Computed values

theta-aluminum oxide, substitutional Hf on the Al site (Hf_Al), charge 0, spin 1/2, on the Al site with 6 O at a mean 1.93 Å, about Cs symmetry, nucleus: O with 2 Al at 1.76 to 1.81 Å and 1 Hf at 2.04 Å, 2.04 Å from the atom with the most spin, mean of 2 alike / r²SCAN on HSE06 geometries (remark: in a test radical the isotropic part was over 25% off the all-electron value) / ¹⁷O hyperfine coupling (Axx + Ayy + Azz)/3 -35.8 MHz / A_dip(¹⁷O) (A∥ = A_iso + 2A_dip) -8.30 MHz
m-hafnia, C-Sc pair (C_O–Sc_Hf), charge-state-specific ground-state geometry / r²SCAN (remark: the spin is unsure; the supercell may bias an open shell's anisotropy; not checked against measurements) / min eig(Pij), elastic dipole tensor, q = +1, EF − E_VBM = 0 (positive for expansion) -3.7 eV / intermediate principal value of the elastic dipole tensor (positive = expansive) for charge state +1, Fermi level at the VBM -0.6 eV / maximum principal elastic dipole, charge +1, EF − E_VBM = 0 (positive for expansion) 3.1 eV
H-Ge(111) surface with each top Ge atom singly terminated, etch step (*Ge)SiH2(OH) + HF(g) + H2O(g) → *GeH + H2O(g) + SiH2F(OH)(g) (HF breaking the last Si-Ge back bond, with H2O as the proton's relay), supercell cross-section 1.25 nm² / rev-vdW-DF2//r²SCAN+rVV10 (remark: not checked against measurements) / pre-reaction coadsorption energy of the two molecules (negative values indicate binding) -0.92 eV / ΔE (separated reactants → separated products) -0.99 eV / energy change on forming the adsorbed products from the separated reactants -1.39 eV / E_des (both gaseous products together) 0.40 eV
elementary step CH3OH* → CH3O* + H* on Ir(111) precovered with 1.9 cyclopentadienyl groups per nm², cell cross-section 1.61 nm^2 / rev-vdW-DF2 (remark: this method missed its lab check on clean surfaces' barriers; the layer has a lower arrangement that the search missed; any barrier to entering the layer is left out) / energy of the activated complex relative to the reactant in the gas phase 0.06 eV
a single S adatom on Ti(0001) / GGA-PBEsol (remark: the program warned about an electronic state) / adatom–Ti bond length (shortest) at the lowest-barrier diffusion transition state 2.38 angstrom / adatom z coordinate at the saddle point of the easiest hop, with the clean surface's topmost atom at z = 0 1.80 angstrom / magnitude of the adatom's Hirshfeld spin moment at the transition state of the lowest-barrier hop 0.01 Bohr magnetons
V2AlC in P63/mmc, B trapped at a vacancy of V, B next to 3 C, including the vacancy's formation, B taken from α-rhombohedral B, removed V referred to the pure element / r²SCAN (remark: not checked against measurements) / solution energy E_sol excluding zero-point energy 3.75 eV
Al(N(CH3)2)F(ad) dissociation to AlF(ad) + N(CH3)2(ad) over NiAl(100) with Al termination / rev-vdW-DF2 / Al-N bond length in the transition state (breaking bond) 3.00 angstrom / modulus of the imaginary harmonic frequency of the transition structure on a rigid slab 135 cm^-1 / net QTAIM charge on the adsorbate in the transition state -1.12 e / zero-point vibrational energy correction to the forward reaction barrier -0.06 eV
amorphous indium gallium zinc oxide with an atomic ratio of In:Ga:Zn = 2:1:3, Ga atom (bonded to 5 O; to 4 O without the defect; 2.87 Å from the defect) at interstitial H (charge +1; as a hydroxyl; nearest metals Zn at 2.6 Å, Ga at 2.8 Å, In at 2.8 Å, In at 2.8 Å and Ga at 2.9 Å) / r²SCAN (remark: such values missed their lab check; a learned potential made the glass; includes a lasting rearrangement of the glass) / C_Q(⁷¹Ga) 21.2 MHz / quadrupolar asymmetry 0.41